Simulation summary

## thermal ALD of Ru on Ru(0001) from RuF5, then CH3CH(CH3)OH, doses: 10 Pa for 2 s then 100 Pa for 10 s, with 5 s purges
a mean-field microkinetic model on optB88-vdW//rev-vdW-DF2 (worse than guessing on published processes) results
remark: this model missed its lab check; no growth of Ru; that may be false, as this functional puts deposition too far uphill
net Ru loading per cycle at T = 100 °C: 0.00 atoms/nm²
net Ru loading per cycle at T = 200 °C: 0.00 atoms/nm²
net Ru loading per cycle at T = 300 °C: 0.00 atoms/nm²
net Ru loading per cycle at T = 400 °C: 0.00 atoms/nm²

## ZB InP, H incorporated on the P sublattice, neutral, H relaxed off-center, resembling a vacancy-interstitial pair
HSE06 (partly with r²SCAN force constants) + T-matrix results
remark: not checked against measurements
ν$_{res}$ for phonon scattering: 3.1 THz

## C dangling bond (three Si back bonds) near the interface of SiO$_2$ with the polar faces of 4H-SiC, 0.8 Å into the 4H-SiC from interface 2, the C face, (000-1), of 4H-SiC against SiO2, total charge 0, reaction: C-H + H2O → C-OH + H2
HISS results
remark: one path at one site in one model; an end point may not be fully relaxed; the reactants have a lower arrangement; not checked against measurements
relative energy of the initial configuration (zero: neutral passivated defect alone + gaseous H$_2$O): 0.06 eV

## transition state of the gas-phase reaction HN(CH3)2 + Si(CH3)(OSiH3)3 → CH4 + Si(OSiH3)3(N(CH3)2), singlet path; second reactant: a molecular model of a methyl; surface modeled: a low-k organosilicate
ωB97X-D3(BJ) results
Si-N distance (forming bond): 1.84 angstrom
Mayer's bond order for the nascent silicon-nitrogen bond: 0.78

## amorphous InGaZnO4 (cooled at 270 K/ps), Zn atom (bonded to 3 O; to 4 O without the defect; 1.91 Å from the defect) at an O vacancy holding one H (charge +1; as H on metal; the missing O was bonded to 1 In and 3 Zn; nearest metals Zn at 1.9 Å, Zn at 2.3 Å, In at 2.6 Å, Zn at 2.9 Å and Ga at 3.2 Å)
HSE06 on r²SCAN geometries results
remark: such values missed their lab check; a learned potential made the glass; includes a lasting rearrangement of the glass
⁶⁷Zn NQCC (C_Q): 50.8 MHz

## gaseous HfBr(NMe2)3⁺, doublet, cation of: bromotris(dimethylamido)hafnium
ωB97X-D3(BJ) results
maximum N–Hf–N valence angle: 114 °

## amorphous HfO$_2$ with 6.7 OH groups/nm², surface O atom (bonded to H and Hf, and to Al of the adsorbate; donating an H bond to O; 0.1 Å below the adsorbate-free surface's top heavy atom) beside intact adsorbed AlMe3, at a coverage of 0.84/nm²
r²SCAN on r²SCAN+rVV10 geometries results
remark: one small patch, and a learned potential made the glass; a bond of the surface opens
ground-state QTAIM charge of O: -1.49 e
Bader charge on O in the core-hole state, including the charge of the hole: -0.89 e

## missing O atom near the interface of an Al$_2$O$_3$ film on Al$_{0.25}$Ga$_{0.75}$N(0001), Al$_2$O$_3$/Al$_{0.25}$Ga$_{0.75}$N interface #2 (N-polar, (000$\bar{1}$)), 3.9 Å on the amorphous Al$_2$O$_3$ side, bonded to 4 Al, E$_F$ at the valence-band top of Al$_{0.25}$Ga$_{0.75}$N, O$_2$ molecules as reference
r²SCAN results
remark: one site in one model; not checked against measurements
E$_{form}$(q = +1): 4.20 eV
E$_{form}$(q = 0): 6.95 eV

## amorphous Ga-Zn mixed oxide with a molar Ga-to-Zn ratio of 1:2, metal with a share of the trapped electrons at an O vacancy holding one H (charge -1; with two electrons trapped on metals)
HSE06 ΔSCF on r²SCAN geometries results
remark: not checked against measurements; a learned potential made the glass; without the cell's charged background, about 0.2 eV higher per unit of positive charge; some sites may ionize in a larger cell; some sites include a lasting rearrangement of the glass; most sites are probably less stable than at charge +1
mean Zn 2p core-level binding-energy shift over 6 Zn sites (relative to the Zn mean in the defect-free film): -0.17 eV
minimum Zn 2p core-level binding-energy shift over 6 Zn sites (relative to the Zn mean in the defect-free film): -0.71 eV
Zn 2p core-level binding energy shift relative to the Zn average in the defect-free film (maximum over 6 sites where the atom is Zn): 0.46 eV

## Ta (space group Im$\bar{3}$m), titanium replacing tantalum at the pure edge (1/2)⟨111⟩ dislocation, b = 1/2⟨111⟩, line direction ⟨112⟩, slip plane (110), defect spacing of 8.0 Å along the line
GGA-PBEsol results
d$_{NN}$(Ti) at the dislocation core: 2.52 angstrom
Löwdin atomic charge of Ti at the dislocation core: 0.32 e
distance r from the core center, most stable site: 1.1 angstrom
excess Voronoi cell volume at its preferred segregation site in the solute-free core: -3.2 %

## the gas-phase dissociative electron attachment e⁻ + PtOCl → PtO + Cl⁻
B2GP-PLYP-D3(BJ)//ωB97X-D3(BJ) results
remark: not checked against measurements; a ground state's spin is unsure
thermodynamic threshold (T = 0 K): -0.46 eV

## Ge-H scission by HF (aq., Ge(SiH$_3$)(OH)$_2$-H cluster for SiGe), 3 extra explicit H2O, [etchant] = 1 M, direct route, no adduct
ωB97M-V/C-PCM//B3LYP-D4 results
remark: this method missed its lab check; the change with temperature is unreliable; a lower path may exist; ωB97M-V's barriers for Ge and SiGe are far above those from measured etch rates
lg(k/s⁻¹) per bond from Eyring theory at 80 °C and c(etchant) = 1 mol/L: -5.0